When Ta3Nb2Ru (space group No. 12) is calculated with DFT (r2SCAN), the mean atomic volume is 17 Å^3/atom.